With r2SCAN, we obtain for the nickel rhodium fluoride NiRhF6 in P312 a largest atomic spin magnetic moment of 1.809 μB.
Calculations on oxygen-site nitrogen (site 1 of 2) in scandium cobalt tin oxide Sc2CoSnO6 in R3 (substituted fraction x = 1/24) with PBEsol yield a largest atomic spin magnetic moment of 2.599 μB.
With HSE06, we obtain for ruthenium-site osmium in palladium ruthenium fluoride PdRuF6 in R-3 (substituted fraction x = 1/4) a largest atomic spin magnetic moment of 1.774 μB.
With HSE06, we obtain for chlorine-site sulfur (12-fold site) in barium strontium chloride Ba2SrCl6 in P-62m (substituted fraction x = 1/36) (remark: doubtful) a largest atomic spin magnetic moment of 0.784 μB.
With PBEsol+SOC, we obtain for Sb substituting for Te in Ra2TeF2 in I4/mmm (1 in 5) (remark: doubtful: differences from other cells or methods may come from unequal k-meshes, smearings or other settings) a largest atomic spin magnetic moment of 0.210 μB.
With rVV10, we obtain for selenium-site cobalt in beta-GaSe (substituted fraction x = 1/16) a largest atomic spin magnetic moment of 1.280 μB.
Calculations on the strontium manganese antimonide SrMn2Sb2 in P-3m1 with PBEsol yield a largest atomic spin magnetic moment of 3.765 μB.
With r2SCAN, we obtain for tin-site gallium in a sheet of tin selenide SnSe (substituted fraction x = 1/18) a largest atomic spin magnetic moment of 0.230 μB.
With r2SCAN, we obtain for the (100) surface of BiBrMnS2 in C2/m (6.2 Å thick layer) (remark: not the ground state) a largest atomic spin magnetic moment of 4.482 μB.
Calculations on the (11-20) surface of zinc rhenium fluoride ZnReF6 in R-3 (5.2 Å thick layer) with HSE06 yield a largest atomic spin magnetic moment of 1.661 μB.
Calculations on GdNiSb in F-43m with r2SCAN yield a largest atomic spin magnetic moment of 6.830 μB.
Calculations on the (10-10) surface of cesium manganese bromide CsMnBr3 in P6_3/mmc (13.1 Å thick layer) with PBEsol (remark: not the ground state) yield a largest atomic spin magnetic moment of 4.449 μB.
Calculations on the (11-20) surface of CrNSiTi in R3m (5.8 Å thick layer) with r2SCAN (remark: doubtful) yield a largest atomic spin magnetic moment of 2.800 μB.
Calculations on the barium uranium copper oxide Ba2UCuO6 in I4/m with HSE06 yield a largest atomic spin magnetic moment of 0.741 μB.
Calculations on Ba3Zn2NiO6 in C2 with LDA yield a largest atomic spin magnetic moment of 1.383 μB.
Calculations on the lead iron hafnium oxide PbFe2HfO6 in Amm2 with r2SCAN+rVV10 (remark: not the ground state; doubtful: it relaxed to a cell whose proportions differ from the given one's by over 8%) yield a largest atomic spin magnetic moment of 3.836 μB.
With r2SCAN, we obtain for the holmium vanadium oxide HoVO4 in I4_1/amd a largest atomic spin magnetic moment of 3.889 μB.
Calculations on Ge substituting for S (site 2 of 3) in TiS3 in P21/m (1 in 24) with r2SCAN+D3(BJ) (remark: doubtful) yield a largest atomic spin magnetic moment of 0.271 μB.
With r2SCAN, we obtain for platinum-site vanadium in platinum sulfide PtS in P4_2/mmc (substituted fraction x = 1/16) a largest atomic spin magnetic moment of 2.505 μB.
With MS-B86bl, we obtain for the (11-20) surface of strontium plutonium oxide SrPuO4 in R-3m (7.8 Å thick layer) a largest atomic spin magnetic moment of 2.859 μB.
With HSEsol, we obtain for the manganese platinum selenide MnPt2Se6 in C2/m a largest atomic spin magnetic moment of 3.737 μB.
Calculations on the (0001) surface of Fe-Co compound Fe4Co3 in R-3m (17.0 Å thick layer) with LDA yield a largest atomic spin magnetic moment of 2.915 μB.
With HSE06, we obtain for AlCr3FeMgO8 in R3m (remark: not the ground state) a largest atomic spin magnetic moment of 3.662 μB.
With r2SCAN, we obtain for a neutral phosphorus vacancy (site 3 of 8) in indium gallium aluminum phosphide In3GaAl4P8 in P3m1 (48 atoms per supercell) a largest atomic spin magnetic moment of 0.090 μB.